At the r2SCAN+rVV10+SOC level, the (100) surface of CaAgCuSi2 [I-4m2] (4.1 Å film) shows a surface formation energy of 1.28 J m-2.
At the MVS level, the (100) MgLaPd2Al surface [No. 129] (8.5 Å thin film) shows a N(E) within ~0.2 eV of EF of 0.609 states/eV per atom.
At the vdW-DF2 level, W2As3 [No. 12] shows a N(E) within ~0.4 eV of EF of 0.382 states/eV per atom.
At the r2SCAN+rVV10 level, a neutral Zn-site vacancy (V_Zn) in ZnCo2O4 [No. 227] (vs. pure elements, 28 atoms/cell) (remark: doubtful: it includes the strain energy of another functional's geometry) shows a defect formation enthalpy ΔHf of 4.75 eV.
According to PBEsol, AlB5N6 [No. 5] has a calculated energy gap of 3.54 eV.
At the r2SCAN level, a Cd atom occupying a Cu lattice site (Cd_Cu) in stannite Cu2ZnSnS4 (1 out of 10) shows a unit-cell edge length a of 5.458 Å, a unit-cell edge length c of 10.92 Å, an average distance from the impurity site to the 4 nearest atoms of 2.520 Å and a relative change in volume per atom of 2.635 %.
According to r2SCAN, Bi substituting for Sb (5-fold site) in La2Pd4AgSb3 [C222] (1 in 9) has a unit-cell edge length a of 6.531 Å, a b-axis length of 6.536 Å, a unit-cell edge length c of 10.55 Å, an average distance from the impurity site to the 5 nearest atoms of 2.787 Å and a relative change in volume per atom of 0.779 %.
At the LDA level, the (11-20) CsReCl6 surface [No. 148] (9.3 Å thin film) (remark: doubtful: it includes the strain energy of another functional's geometry) shows a surface formation energy of 0.15 J m-2.